compound  system  theory  remark  electron barrier (interface that the polarization points away from) [eV]  electron barrier (interface that the polarization points toward) [eV]  hole barrier (interface that the polarization points away from) [eV]  hole barrier (interface that the polarization points toward) [eV]
wurtzite Al0.86Sc0.14N(0001) film sandwiched between V-terminated VN(111) electrodes under short-circuit conditions  8 cation planes thick, ordered alloy with zigzag chains of the rarer cation, rock-salt VN strained to fit the film, abrupt single-domain model  spin-polarized r2SCAN+rVV10 on geometries relaxed without spin  the same calculation in HSE06 missed its lab check  1.15  2.16  2.79  1.77